Calculated properties

Calculations on Ir2CoHfSi4 (Pm) (ε_biax = +3% in the (001) plane) with DFT (PBEsol) yield a DOS near E_F (about ±0.2 eV) of 0.341 states/eV per atom, a strain energy per atom of 22.31 meV/atom and an average in-plane stress (σ_xx + σ_yy)/2 (tensile > 0) of 7.637 GPa.
With DFT-LDA, we obtain for Ti3HfSi2Ge2 (Pmmm) a DOS near E_F (about ±0.2 eV) of 0.583 states/eV per atom.
Calculations on SnTaZrSe6 (P3m1) (+1% uniaxial strain parallel to [11-20]) with r2SCAN+D3(BJ) yield a DOS near E_F (about ±0.2 eV) of 0.293 states/eV per atom, a strain energy per atom of 0.833 meV/atom and a uniaxial normal stress (compression negative) of 1.095 GPa.
With DFT (r2SCAN), we obtain for B2 LuMg a DOS near E_F (about ±0.2 eV) of 0.959 states/eV per atom and an average Fermi velocity of 4.398 10⁵ m/s.
Calculations on Pt3TeSe5 (P3m1) (ε_biax = +2.4% in the (0001) plane) with rev-vdW-DF2 (remark: doubtful) yield a DOS near E_F (about ±0.2 eV) of 0.359 states/eV per atom.
With DFT (PBEsol), we obtain for VNbTi2N4 (R3m) (ε_biax = +3% in the (10-10) plane) a DOS near E_F (about ±0.2 eV) of 0.554 states/eV per atom, a strain energy per atom of 29.00 meV/atom and an average in-plane stress (σ_xx + σ_yy)/2 (tensile > 0) of 15.78 GPa.
With DFT (r2SCAN), we obtain for GeSiC (Imm2) (+2% biaxial strain in the (001) plane) a DOS near E_F (about ±0.2 eV) of 0.025 states/eV per atom.
Calculations on NbWO5 (Amm2) (+2.4% biaxial strain in the (001) plane, other dimensions held) with DFT (PBE) yield a DOS near E_F (about ±0.2 eV) of 0.509 states/eV per atom, a strain energy per atom of 26.28 meV/atom and an average in-plane stress (σ_xx + σ_yy)/2 (tensile > 0) of 11.95 GPa.
With DFT (PBE), we obtain for WTaO4 (Cmmm) a DOS near E_F (about ±0.2 eV) of 0.448 states/eV per atom.
With DFT (r2SCAN), we obtain for face-centered cubic aluminum (ε_biax = -1% in the (001) plane) a DOS near E_F (about ±0.2 eV) of 0.341 states/eV per atom, an average Fermi velocity of 15.48 10⁵ m/s and an average in-plane stress (σ_xx + σ_yy)/2 (tensile > 0) of -2.180 GPa.
Calculations on face-centered cubic nickel with DFT (PBE) yield a DOS near E_F (about ±0.2 eV) of 1.694 states/eV per atom, an average Fermi velocity of 2.830 10⁵ m/s, a near-E_F spin polarization of -79.66 % and a largest atomic spin magnetic moment of 0.688 Bohr magnetons. In the lab, it shows an ordered moment of 0.6 μB (fcc, for Ni, 0 K, neutron diffraction).
With DFT (PBE), we obtain for Li4LaCaGe4 (C2/m) a DOS near E_F (about ±0.2 eV) of 0.308 states/eV per atom.
Calculations on MgCu2-type Al2Sc with DFT (r2SCAN) yield a DOS near E_F (about ±0.2 eV) of 0.556 states/eV per atom.
Calculations on W3Ta3PtAg (Pmmm) with DFT (PBEsol) yield a DOS near E_F (about ±0.2 eV) of 0.778 states/eV per atom.
Calculations on CoOs (Pm-3m) (lattice parameters set to FeCo values) with DFT (PBEsol) yield a DOS near E_F (about ±0.2 eV) of 1.544 states/eV per atom, an average Fermi velocity of 3.221 10⁵ m/s, a near-E_F spin polarization of -55.89 %, a c11 of 361.9 GPa, a c12 of 614.6 GPa and a c44 of 315.4 GPa.
With DFT (r2SCAN), we obtain for NbW2TiSi4 (Pmm2) (+2% uniaxial strain parallel to [010]) a DOS near E_F (about ±0.2 eV) of 0.428 states/eV per atom, a strain energy per atom of 4.388 meV/atom and a uniaxial normal stress (compression negative) of 4.755 GPa.
With r2SCAN+rVV10, we obtain for ThRu2Ge2 (I4/mmm) a DOS near E_F (about ±0.2 eV) of 0.435 states/eV per atom.
With DFT (PBEsol), we obtain for Ge7C (Cm) a DOS near E_F (about ±0.2 eV) of 0.079 states/eV per atom.
With SCAN, we obtain for Ru3Sb (Pmmn) a DOS near E_F (about ±0.2 eV) of 0.889 states/eV per atom.
With DFT-LDA, we obtain for Cu3Ni (R-3m) (ε_biax = +2% in the (0001) plane) a DOS near E_F (about ±0.2 eV) of 0.501 states/eV per atom, an average Fermi velocity of 5.551 10⁵ m/s, a strain energy per atom of 9.807 meV/atom and an average in-plane stress (σ_xx + σ_yy)/2 (tensile > 0) of 7.203 GPa.
Calculations on TaNb3N4 (R-3m) with revTPSS yield a DOS near E_F (about ±0.2 eV) of 0.436 states/eV per atom.
Calculations on ZrW3Si5 (Cm) with TPSS yield a DOS near E_F (about ±0.2 eV) of 0.387 states/eV per atom.
Calculations on Sn2Mn3V3 (Pm) with DFT (r2SCAN) (remark: doubtful) yield a DOS near E_F (about ±0.2 eV) of 0.682 states/eV per atom, a near-E_F spin polarization of 9.85 % and a largest atomic spin magnetic moment of 2.955 Bohr magnetons.
With DFT-LDA, we obtain for ordered HfSe0.5Te1.5 (P3m1) (lattice parameters set to Mo2SeTe3 values) a DOS near E_F (about ±0.2 eV) of 0.767 states/eV per atom.
With PBE+D3(BJ), we obtain for AlGaNAs (Pmm2) (uniaxially strained by -3% along [001], zero transverse strain) a DOS near E_F (about ±0.2 eV) of 0.130 states/eV per atom, a strain energy per atom of 6.054 meV/atom and a uniaxial normal stress (compression negative) of -4.217 GPa.
With BLYP, we obtain for NiCoB2 (Amm2) a DOS near E_F (about ±0.2 eV) of 0.509 states/eV per atom and an average Fermi velocity of 3.413 10⁵ m/s.
Calculations on Nb2CaBaO6 (Fm-3m) (lattice parameters set to BaSrNb2O6 values) with DFT (r2SCAN) yield a DOS near E_F (about ±0.2 eV) of 0.260 states/eV per atom, a VRH shear modulus G of 84.12 GPa, an E_VRH of 217.9 GPa, a c11 of 337.1 GPa, a c12 of 97.88 GPa and a c44 of 66.26 GPa.
Calculations on TaHfSe4 (P-6m2) (on the lattice of TaMoSe4) with vdW-DF-cx yield a DOS near E_F (about ±0.2 eV) of 0.542 states/eV per atom.
Calculations on ReSnSe4 (P3m1) (under 2 GPa pressure) with r2SCAN+rVV10 yield a DOS near E_F (about ±0.2 eV) of 0.426 states/eV per atom, a near-E_F spin polarization of 8.12 % and a largest atomic spin magnetic moment of 2.050 Bohr magnetons.
With DFT (PBEsol), we obtain for Mo2W3Ta (Amm2) (applied [100]–[001] shear of +4.5%) a DOS near E_F (about ±0.2 eV) of 0.445 states/eV per atom, a strain energy per atom of 12.89 meV/atom and a shear stress of 5.758 GPa.
Calculations on TcOsO6 (P4/mmm) with DFT (PBE) yield a DOS near E_F (about ±0.2 eV) of 0.299 states/eV per atom.
With DFT (r2SCAN), we obtain for NiPtTe2 (P-3m1) a DOS near E_F (about ±0.2 eV) of 0.623 states/eV per atom.